Simulation summary

formula & space group & system & functional & remark & result & observed \\
\hline
high quartz (silicon dioxide) & - & uniaxially strained by -4.5% along [1$\bar{1}$00] & GGA-PBEsol & - & strain energy 10.69 meV atom⁻¹; uniaxial stress σ (positive in tension) -5.068 GPa & - \\
CuPt-ordered GaAlAs$_2$ & - & uniaxially strained by +3% along [0001] & CHGNet 0.3.0 (machine-learned potential) & - & lowest optical-branch frequency at the BZ center (negative for an imaginary mode) 36.38 cm-1 & - \\
HfSTe & P3m1 & - & optB88-vdW & - & volume per atom 26.6 A^3/atom & - \\
AlN & F-43m & +1.6% biaxial strain in the (110) plane & PBE+D3 & - & theoretical E$_{gap}$ 3.17 eV & unstrained AlN (zinc blende, F-43m): band gap 5.34 eV (indirect) \\
TaV$_3$N$_4$ & R$\bar{3}$m & under 1.5 GPa pressure & PET-OMat-S (machine-learned potential) & - & volume per atom 9.3 A^3/atom & - \\
tetragonal hafnium(II) hydride & - & - & GGA-PBEsol & - & (ρλ)_ab 19.52 10⁻¹⁶ Ω m²; ρλ along the c-axis 17.92 10⁻¹⁶ Ω m² & - \\
TiNiSi & F-43m & -1.2% biaxial strain in the (110) plane & GGA-PBE & without LO-TO splitting & highest-frequency Γ mode without LO–TO splitting 346 cm-1 & - \\
Ge$_3$Sn$_3$Si$_2$ & Cm & under 3 GPa pressure & GGA-PBE & - & maximum distance from Sn to its first-shell neighbors 2.840 Å; volume change -5.336 % & - \\